Computed values

Compound & Functional & Smallest cross-interface atomic separation [Å] & Interface dipole barrier [eV] \\
\hline
MoP(0001)/4H SiC(0001)A, lattice match 3 & r²SCAN+rVV10 & 2.26 & 0.620 \\